Simulation summary

formula & symmetry & system & method & remark & result \\
\hline
VCoSi & F-43m & +2% uniaxial strain along [001] & GGA-PBE & - & ΔE vs. the undeformed cell 3.834 meV/atom; axial stress under uniaxial loading (tensile positive) 4.651 GPa \\
InGaO3 & Cm & +3.6% biaxial strain in the (001) plane & PET-OMat-S+D3(BJ) (machine-learned potential) & - & ΔE vs. the undeformed cell 18.23 meV/atom; ⟨σ∥⟩ (tension positive) 6.813 GPa \\
TiO2 (titanium dioxide) & P3121, trigonal & uniaxial ε_[1-100] = +1.6%, ε⊥ = 0 & GFN1-xTB (tight binding) & - & ΔE vs. the undeformed cell 1.092 meV/atom; axial stress under uniaxial loading (tensile positive) 1.276 GPa \\
alpha-quartz SiO2 & P3221 & +3% uniaxial strain along [1-100] & CHGNet 0.3.0+D3(BJ) (machine-learned potential) & - & ΔE vs. the undeformed cell 2.191 meV/atom; axial stress under uniaxial loading (tensile positive) 1.754 GPa \\
C & - & sheet, +1.6% biaxial strain in its plane & GGA-PBE & - & ΔE vs. the undeformed cell 16.71 meV/atom; mean in-plane 2D stress (positive = tensile) 6.164 N/m \\
CuH & P63mc & +1% biaxial strain in the (10-10) plane & GGA-PBE & - & ΔE vs. the undeformed cell 0.782 meV/atom; ⟨σ∥⟩ (tension positive) 1.633 GPa \\
ordered Ga1.5Al0.5O3 & Cm, monoclinic & uniaxial ε_[010] = +2%, ε⊥ = 0 & GFN1-xTB (tight binding) & - & ΔE vs. the undeformed cell 2.846 meV/atom; axial stress under uniaxial loading (tensile positive) 4.051 GPa \\
defect chalcopyrite cadmium indium selenide & I-4, tetragonal & (100) biaxial strain, ε = +1.2% & PET-OMAD-S (machine-learned potential) & - & ΔE vs. the undeformed cell 0.937 meV/atom; ⟨σ∥⟩ (tension positive) 0.438 GPa \\
ordered In0.75Ga0.125Al0.125N & P3m1, trigonal & -1.5% uniaxial strain parallel to [0001] & PET-OMat-S (machine-learned potential) & - & ΔE vs. the undeformed cell 2.121 meV/atom; axial stress under uniaxial loading (tensile positive) -3.021 GPa \\
ordered W0.25Mo0.75Te2 & Imm2, orthorhombic & +3.6% uniaxial strain parallel to [001] & rev-vdW-DF2 & doubtful & ΔE vs. the undeformed cell 11.09 meV/atom \\
α-Si3N4 & P31c & +1.6% uniaxial strain along [0001] & GFN1-xTB (tight binding) & - & ΔE vs. the undeformed cell 2.490 meV/atom; axial stress under uniaxial loading (tensile positive) 4.359 GPa \\
AuCuMn2Sb2 & Cm, monoclinic & uniaxial ε_[001] = +1%, ε⊥ = 0 & MACE-MPA-0 (machine-learned potential) & - & ΔE vs. the undeformed cell 0.595 meV/atom; axial stress under uniaxial loading (tensile positive) 0.910 GPa \\
TiGeSi2N4O2 & P1, triclinic & +1.2% uniaxial strain parallel to [010] & MACE-MPA-0 (machine-learned potential) & - & ΔE vs. the undeformed cell 0.892 meV/atom; axial stress under uniaxial loading (tensile positive) 1.779 GPa \\
ordered Hf0.5Zr0.5SnSe4 & - & sheet, uniaxial strain of +2.4% in the sheet plane, transverse to the shortest primitive vector & GGA-PBEsol & doubtful: the k-mesh, or the interpolation on it, may be too coarse & ΔE vs. the undeformed cell 3.170 meV/atom; σ2D (uniaxial, tensile positive) 0.684 N/m \\
CrFe3O6 & R3 & -1% biaxial strain in the (0001) plane & rigid-ion Morse (force field) & - & ΔE vs. the undeformed cell 2.455 meV/atom; ⟨σ∥⟩ (tension positive) -4.140 GPa \\
Si2VMo2N5 & R3m, rhombohedral & +0.75% uniaxial strain parallel to [0001] & PET-OMAD-S (machine-learned potential) & - & ΔE vs. the undeformed cell 0.660 meV/atom; axial stress under uniaxial loading (tensile positive) 3.307 GPa \\
orthorhombic sodium tetrafluoroborate & - & (100) biaxial strain, ε = -0.5% & GGA-PBEsol & - & ΔE vs. the undeformed cell 0.218 meV/atom; ⟨σ∥⟩ (tension positive) -0.311 GPa \\
ordered Ge2.5Sn0.5N4 & Pm, monoclinic & (100) biaxial strain, ε = -1% & GGA-PBE & - & ΔE vs. the undeformed cell 2.288 meV/atom; ⟨σ∥⟩ (tension positive) -2.731 GPa \\
Ca2Pd2Ge & Fdd2 & +1% biaxial strain in the (100) plane & CHGNet 0.3.0 (machine-learned potential) & - & ΔE vs. the undeformed cell 0.611 meV/atom; ⟨σ∥⟩ (tension positive) 0.434 GPa \\
Pb2TiSnO6 & I4/m, tetragonal & (110) biaxial strain, ε = -0.5% & DFT-LDA & - & ΔE vs. the undeformed cell 0.804 meV/atom; ⟨σ∥⟩ (tension positive) -1.775 GPa \\
ordered Sr0.5Ba0.5TiO3 & P4/mmm, tetragonal & (001) biaxial strain, ε = -2% & PET-OMat-S (machine-learned potential) & - & ΔE vs. the undeformed cell 11.01 meV/atom; ⟨σ∥⟩ (tension positive) -7.246 GPa \\
LaLuO3 (lanthanum lutetium oxide) & P3m1, trigonal & (0001) biaxial strain, ε = -0.75% & PW91 & - & ΔE vs. the undeformed cell 1.481 meV/atom; ⟨σ∥⟩ (tension positive) -2.006 GPa \\
NiAs-type chromium antimonide & - & (10-10) biaxial strain, ε = +3.6% & PET-OMat-S (machine-learned potential) & - & ΔE vs. the undeformed cell 19.46 meV/atom; ⟨σ∥⟩ (tension positive) 4.122 GPa \\
YSc2InN4 & I4/mmm, tetragonal & sheared by +4.5% between the [110] and [001] axes & r²SCAN+rVV10 & - & ΔE vs. the undeformed cell 10.83 meV/atom; tangential stress 6.125 GPa \\